We ran r2SCAN+rVV10 on the ligand transfer F* + Sn(acac)2 → acac* + SnF(acac), which hands acac to a top Ca atom (originally bonded to 7 F) on (111) CaF2 (1.52 nm² cell) (remark: this method missed its lab check on barriers; a higher saddle may lie on the way; a lower path may exist) and found that its E(TS) − E(adsorbed state) is 0.79 eV, its relative energy of the transition state, with the separated reactants as zero is -0.35 eV, its transition-state energy relative to the adsorbed products is 0.84 eV and its largest cumulative energy rise from any state to a later one on the reaction and desorption pathway is 1.46 eV.
When the reaction Y-O + NH3 → Y-NH2 + H-O of one molecule with one Y-O bond in amorphous Y2O3 (at one 2.44 Å bond picked as typical, with the attacked Y bonded to 6 O, and the leaving O to 4 Y at angles of 100°, 106° and 142° to the bond) is calculated with rev-vdW-DF2 on r2SCAN+rVV10 geometries (remark: barely checked against measurements; a learned potential made the glass; other bonds change too; probably about 0.2 eV too low, to judge by coupled cluster on molecules; the search is unsure in glasses with a metal; includes the molecule's move from another atom, where it may react more easily; the attacked bond doesn't fully break), the reaction barrier measured from the molecule's most stable state beside the bond is 1.49 eV.
We ran rev-vdW-DF2//r2SCAN+rVV10 on the etch step (*Si)2(*SiF)SiF + Cl2(g) → (*Si)2SiClF + *SiClF (Cl2 breaking the Si-Si dimer bond) on Si(100)-(2×1):F with one F per dimer atom (1.18 nm² cell) (remark: r2SCAN+rVV10 missed its lab check on barriers; a lower path may exist; for an etchant aimed at that atom, though a free one may go elsewhere) and found that its E_act (adsorbed reactants → TS) is 0.25 eV, its transition-state energy minus the sum of the isolated reactant energies is 0.06 eV and its overall forward barrier (maximum energy rise between any two states in reaction order) is 0.25 eV.
We ran PBE0-D3(BJ) on r2SCAN+rVV10 geometries on the reaction Ge-Se + H2 → Ge-H + H-Se of one molecule with one Ge-Se bond in non-crystalline GeSe (at the bond with the lowest transition state found) (remark: barely checked against measurements; a learned potential made the glass; probably about 0.2 eV too low, to judge by coupled cluster on molecules; a higher saddle may lie on the way) and found that its reaction barrier measured from the molecule's most stable state beside the bond is 0.99 eV.
We ran RPBE//r2SCAN+rVV10 on the reaction H2(g) + Cl* → H* + HCl(g) (exchange with a surface group; the molecule's H atom bonds to the surface group's Cl atom, and the rest of the molecule stays on the surface) at a surface Ga atom on otherwise clean GaAs(001) with the c(4×4)α reconstruction (a neighbouring As bears H, the dimer is the middle one of its block, 1.28 nm² cell) (remark: not checked against measurements) and found that its barrier height referenced to the adsorbed state is 1.58 eV, its ΔE‡ measured from the infinitely separated reactants is 1.61 eV, its energy barrier of the reverse surface reaction, from adsorbed products is 0.59 eV and its max(Ej − Ei) over all states i and later states j of the reaction path, including the desorbed state is 1.61 eV.
When the ligand transfer F* + Ga(CH3)3 → CH3* + GaF(CH3)2, which hands CH3 to a top Mg atom (originally bonded to 5 F) on (110) MgF2 (1.58 nm² cell) is calculated with HSE06-D3(BJ)//r2SCAN+rVV10 (remark: r2SCAN+rVV10 missed its lab check on barriers; a lower path may exist; no saddle was found; the ligand ends on another atom), the E(TS) − E(adsorbed state) is 2.62 eV.
When the reaction WCl5 → WCl4* + Cl* (dissociative adsorption) on bare Al(111) (1.10 nm² cell) is calculated with r2SCAN+rVV10 (remark: this method missed its lab check on barriers), the barrier height referenced to the adsorbed state is 0.15 eV, the ΔE‡ measured from the infinitely separated reactants is -2.75 eV and the reverse barrier height Eb,rev is 0.46 eV.
We ran r2SCAN+rVV10 on the reaction N-H* + SnMe(NMe2)3 → N-SnMe(NMe2)2* + HNMe2 (first ligand exchange) on β-Si3N4(0001) with 6.0 NH2 and 6.0 NH per nm² (1.50 nm² cell) (remark: this method missed its lab check on barriers) and found that its E_act (adsorbed reactants → TS) is 0.77 eV, its energy of the activated complex with the isolated reactants taken as zero is 0.02 eV, its reverse energy barrier from the product state before desorption is 1.05 eV and its overall barrier Eb (biggest climb from any state to a downstream state, up to and including desorption) is 0.77 eV.
We ran rev-vdW-DF2//r2SCAN+rVV10 on the reaction AsH3(g) → AsH2* + H* (dissociative adsorption; AsH2 goes to the B atom and H to the Ge atom) at the two atoms of one dimer (bare Ge and bare B) on 2×1-reconstructed clean Ge(001) (2.56 nm² cell) (remark: r2SCAN+rVV10 missed its lab check on barriers) and found that its barrier height referenced to the adsorbed state is 0.58 eV, its ΔE‡ measured from the infinitely separated reactants is -0.11 eV and its reverse barrier height Eb,rev is 1.22 eV.
When the reaction O-P(NMe2)2* + H2O → O-P(NMe2)(OH)* + HNMe2 (co-reactant's ligand exchange; following O-H* + P(NMe2)3 → O-P(NMe2)2* + HNMe2; the grafted P is bonded to one O of the surface) on (101)-oriented alpha-cristobalite SiO2 with a silanol number of 4.9 OH/nm2 (all single silanols) (1.63 nm² cell) is calculated with HSE06-D3(BJ)//r2SCAN+rVV10 with a ωB97M-V cluster correction (remark: r2SCAN+rVV10 missed its lab check on barriers; a higher saddle may lie on the way; a lower path may exist), the E_act (adsorbed reactants → TS) is 1.82 eV, the energy of the activated complex with the isolated reactants taken as zero is 1.05 eV and the reverse energy barrier from the product state before desorption is 1.78 eV.
When the ligand transfer F* + AlCl(CH3)2 → Cl* + AlF(CH3)2, which hands Cl to the added Zr atom (originally bonded to 6 F; already with 2 Cl in place of as many F) on β-ZrF4(100) with one added ZrF4 unit (1.54 nm² cell) is calculated with ωB97M-V//r2SCAN+rVV10 (remark: r2SCAN+rVV10 missed its lab check on barriers; a higher saddle may lie on the way; a lower path may exist; the barrier may be largely the molecule's release from another site), the E(TS) − E(adsorbed state) is 1.20 eV, the relative energy of the transition state, with the separated reactants as zero is -0.52 eV, the transition-state energy relative to the adsorbed products is 0.37 eV and the largest cumulative energy rise from any state to a later one on the reaction and desorption pathway is 1.92 eV.
We ran rev-vdW-DF2//r2SCAN+rVV10 on the reaction Si-H* + Si2Cl6 → Si-Si(SiCl3)Cl2* + HCl (ligand exchange on a hydrogen-ended surface; SiCl3 = trichlorosilyl) on H/Si0.5Ge0.5(100)-(2×1) with 1 H on every dimer atom (1.22 nm² cell) (remark: not checked against measurements; one random arrangement of the alloy) and found that its barrier height referenced to the adsorbed state is 1.69 eV, its ΔE‡ measured from the infinitely separated reactants is 1.24 eV, its energy barrier of the reverse surface reaction, from adsorbed products is 0.96 eV and its max(Ej − Ei) over all states i and later states j of the reaction path, including the desorbed state is 1.69 eV.
We ran r2SCAN+rVV10 on the reaction Si2H6 → SiH3* + SiH3* (dissociative adsorption) on clean m-HfO2(-111) (1.31 nm² cell) (remark: this method missed its lab check on barriers; a barrierless path may exist; a higher saddle may lie on the way) and found that its E_act (adsorbed reactants → TS) is 0.60 eV, its energy of the activated complex with the isolated reactants taken as zero is -0.50 eV, its energy barrier in the reverse direction is 0.98 eV and its overall barrier Eb (biggest climb from any state to a downstream state in the energy diagram) is 0.60 eV.
We ran rev-vdW-DF2//r2SCAN+rVV10 on the ligand transfer F* + AlCl(CH3)2 → CH3* + AlFCl(CH3), which hands CH3 to a top Al atom (originally bonded to 3 O and 3 F; already with 2 CH3 in place of as many F) on fluorine-passivated α-Al2O3(0001) with 15.3 fluorine atoms per nm² (1.37 nm² cell) (remark: r2SCAN+rVV10 missed its lab check on barriers; a higher saddle may lie on the way; a lower path may exist; a surface atom is also pulled from its site; other bonds change too) and found that its E(TS) − E(adsorbed state) is 0.88 eV, its relative energy of the transition state, with the separated reactants as zero is 0.46 eV, its reverse reaction barrier with an intermediate as the initial state is 0.41 eV and its largest cumulative energy rise from any state to a later one on the reaction and desorption pathway is 1.70 eV.
When the reaction AsH3(g) + Cl* → AsH2* + HCl(g) (exchange with a surface group; the molecule's H atom bonds to the surface group's Cl atom, and the rest of the molecule stays on the surface) at a surface In atom on otherwise clean InP(110) (a neighbouring P bears H, 1.47 nm² cell) is calculated with r2SCAN+rVV10 (remark: not checked against measurements; the barrier may be largely the molecule's release from another site; the saddle may be that of another motion), the barrier height referenced to the adsorbed state is 1.24 eV, the ΔE‡ measured from the infinitely separated reactants is 0.37 eV, the energy barrier of the reverse surface reaction, from adsorbed products is 0.01 eV and the max(Ej − Ei) over all states i and later states j of the reaction path, including the desorbed state is 1.65 eV.
When the ligand transfer F* + BCl3 → Cl* + BFCl2, which hands Cl to a top Sc atom (originally bonded to 5 F; already with 1 Cl in place of as many F) on ScF3(100) at its fivefold site (1.62 nm² cell) is calculated with r2SCAN+rVV10 (remark: this method missed its lab check on barriers; a higher saddle may lie on the way; a lower path may exist; other bonds change too; the barrier may be largely the molecule's release from another site; the saddle covers only part of the step; the saddle may be that of another motion), the E(TS) − E(adsorbed state) is 0.96 eV, the relative energy of the transition state, with the separated reactants as zero is -0.44 eV and the reverse reaction barrier with an intermediate as the initial state is 0.79 eV.